First-principles data

With r2SCAN, we obtain for a mercury-on-gallium substitution in GaAs (in its lowest form at each charge) an isotropic elastic dipole in charge state -1 with the Fermi level at the VBM (positive for lattice expansion) of 4.4 eV. With HSE06, we obtain for Mg on In's site in zinc-blende InP (F-43m) (in its lowest form at each charge) an isotropic elastic dipole in charge state -1 with the Fermi level at the VBM (positive for lattice expansion) of -1.2 eV.